{"formula": "Ge1 Li1 Mg1 Na1", "sg": "No. 216", "xc": "r²SCAN", "germanium 4s occupation number per atom": 1.7, "occupied Ge 4s band center relative to the valence band maximum [eV]": -8.32, "germanium 4p occupation number per atom": 4.4, "occupied Ge 4p band center relative to the valence band maximum [eV]": -2.13}
{"formula": "ZrNbCo2", "sg": "P21/m", "xc": "r²SCAN", "Bader volume averaged over Zr sites [Å^3]": 14.1, "Bader volume averaged over Nb sites [Å^3]": 14.8, "Bader volume averaged over Co sites [Å^3]": 16.2}
{"formula": "Au8Zn2Al", "sg": "C2/m", "xc": "r²SCAN", "interband imaginary permittivity ε″ at 0.5 eV": 103, "interband imaginary permittivity ε″ at 0.75 eV": 54, "interband imaginary permittivity ε″ at 1 eV": 36, "interband imaginary permittivity ε″ at 1.25 eV": 28, "interband imaginary permittivity ε″ at 1.5 eV": 21, "interband imaginary permittivity ε″ at 2 eV": 13}
{"formula": "Ca3 Sc1 Te4", "sg": "No. 65", "xc": "r²SCAN+rVV10", "resistivity × MFP, worst axis [×10⁻¹⁶ Ω m²]": 41.0, "current spin polarisation P [%]": 2}